Calculated properties

hexagonal MoW3S2Se6 (No. 187), Mo_i^{0}, 36-atom cell, μi = μi(pure element) | rVV10 | defect formation energy: 3.16 eV
tetragonal PbSn3Ni8Yb4 (No. 123) | DFT-r2SCAN (remark: doubtful) | cell volume per atom: 17.1 Å^3/atom
Zr3N2 (Immm) | r2SCAN+SOC | near-Fermi-level density of states (DOS, window half-width ≈ 0.4 eV): 0.423 states/eV per atom
orthorhombic Sn4PdRhCa2 (No. 38), Cu_Rh, site fraction 1/4 | MACE-MPA-0 (machine-learned potential) | substitution energy: 1.24 eV